We ran DFT (r2SCAN) on the (10$\bar{1}$0) surface plane of TaYN$_2$ (space group R$\bar{3}$m, rhombohedral) (5.6 Å film) and found that its density of states within about 0.2 eV of the Fermi energy is 0.411 states/eV per atom.
When the (001) surface plane of InPd$_2$ (space group Pnma, orthorhombic) (16.5 Å film) is calculated with r²SCAN+rVV10, the density of states within about 0.2 eV of the Fermi energy is 0.373 states/eV per atom.
When the (10$\bar{1}$0) surface plane of Au$_2$ScMg (space group P6$_3$/mmc, hexagonal) (11.8 Å film) is calculated with DFT (PBEsol), the density of states within about 0.2 eV of the Fermi energy is 0.681 states/eV per atom.
When the (10-10) surface of RuRh3 (space group P63/mmc) (9.3 Å film) is calculated with SG4 (remark: doubtful), the density of states within about 0.2 eV of the Fermi energy is 1.715 states/eV per atom.
When Cu (space group R$\bar{3}$m, rhombohedral) is calculated with DFT (r2SCAN), the density of states within about 0.2 eV of the Fermi energy is 0.296 states/eV per atom and the Fermi velocity averaged over the Fermi surface is 10.34 10⁵ m/s.
When Bi$_2$SbTe (space group R$\bar{3}$m, rhombohedral) is calculated with MS0, the density of states within about 0.2 eV of the Fermi energy is 0.629 states/eV per atom and the Fermi velocity averaged over the Fermi surface is 10.52 10⁵ m/s.
When SnAuSc (space group P6$_3$mc, hexagonal) is calculated with DFT (PBEsol), the density of states within about 0.2 eV of the Fermi energy is 0.243 states/eV per atom.
We ran DFT (r2SCAN) on Cu$_4$Pd$_4$Mn (space group I4/mmm, tetragonal) and found that its density of states within about 0.2 eV of the Fermi energy is 0.335 states/eV per atom, its spin polarization ratio near the Fermi energy is -10.30 % and its highest spin moment of any atom is 3.975 μB.
We ran DFT (PBEsol) on the (100) surface plane of Rh$_8$Ru (space group I4/mmm, tetragonal) (8.0 Å film) and found that its density of states within about 0.2 eV of the Fermi energy is 1.423 states/eV per atom.
We ran PBEsol+SOC on InCrHf$_2$ (space group P4/mmm, tetragonal) and found that its density of states within about 0.2 eV of the Fermi energy is 0.745 states/eV per atom.
We ran DFT (PBEsol) on the (110) surface plane of Ga$_2$Ag$_7$Au$_2$ (space group C2/m, monoclinic) (9.3 Å film) and found that its density of states within about 0.2 eV of the Fermi energy is 0.364 states/eV per atom.
When a (100) film of ZnCu$_2$Au (about 8 Å thick) is calculated with vdW-DF-cx, the density of states within about 0.2 eV of the Fermi energy is 0.284 states/eV per atom.